GaSb (No. 216), under a constant hydrostatic tension of 2 GPa by RPBE → unit-cell edge length a 6.406 angstrom; vs experiment: GaSb (F-43m) at ambient pressure: a = 6.094 Å (300 K)
CH3CHOH adsorbate on the Mo(110) slab with a pre-existing adlayer of 2.3 Cp rings/nm², 1.75 nm² cell by r²SCAN+rVV10//rev-vdW-DF2 (remark: the same calculation in rev-vdW-DF2 missed its lab check on clean surfaces) → E_f [CH4(g)/H2O(g)/H2(g) reference] 1.23 eV
CoSi2 (Fm-3m), free-standing 1.94 nm diameter [110] nanowire, 89 atoms per repeat, as Co30Si59 by DFT (r2SCAN) → average relaxation-induced bond strain with respect to the ideal as-cut geometry -0.7 %, max. NW cross-sectional width (nucleus to nucleus) 18.7 angstrom
PbZrO3 (Pbam), interstitial As by DFT (r2SCAN) (remark: a lower state may be missing; the spin is unsure) → N_unpaired (q = +5) 0.0, N_unpaired (q = +3) 0.0, N_unpaired (q = +2) 1, N_unpaired (q = -1) 0.0, N_unpaired (q = -3) 0.0, on-site magnetic moment of As in the +2 charge state, integrated over the PAW sphere 0.23 μB
ordered GeSe0.75S0.25 (No. 2), tungsten substitutional on germanium (W_{Ge}), an ordered alloy, on the 2i site with 1 S + 2 Se neighbours at a mean 2.53 Å by DD-RSH-CAM (remark: spin-orbit coupling matters here, and is left out; less sure for a partly filled d or f shell) → charge-state transition level (+1/0) referenced to the VBM 0.74 eV, charge-state transition level (+1/0) under the CBM 0.68 eV, charge-state transition level (0/-1) referenced to the VBM 0.99 eV, charge-state transition level (0/-1) under the CBM 0.42 eV
HfO2 (Pca21), F on O's site next to Ti on Hf's site, charge 0, spin 1/2, on the O site with 3 Hf at a mean 2.10 Å, about C1 symmetry, nucleus: Hf with 7 O at 2.04 to 2.23 Å, 3.33 Å from the atom with the most spin by DD-PBE0 on HSE06 geometries (remark: the electron may be partly the host's own) → Voronoi atomic spin population ρ 0.002 electrons
diamond-cubic Ge (No. 227), titanium in an interstitial position (Ti_{i}), at the measured lattice, charge +1, spin 3/2, about Td symmetry, nucleus: Ge with 4 Ge at 2.45 Å, 6.19 Å from the atom with the most spin, mean of 12 alike by PBEsol on HSE06 geometries (remark: the isotropic part lacks core polarization) → isotropic component of the germanium-73 hyperfine tensor -2.22 MHz, uniaxial part (A∥ − A_iso)/2 of the Ge-73 hyperfine tensor -0.06 MHz
wurtzite AlN (P63mc), S on N's site next to Zr on Al's site, charge +1, spin 1/2, about Cs symmetry, nucleus: Al with 3 N at 1.85 to 1.86 Å and 1 S at 2.20 Å, 3.75 Å from the atom with the most spin, mean of 2 alike by PBEsol on HSE06 geometries (remark: the isotropic part lacks core polarization) → ²⁷Al isotropic hyperfine coupling constant 6.80 MHz, axial part b of the aluminum-27 hyperfine interaction (A∥ = A_iso + 2b) 0.96 MHz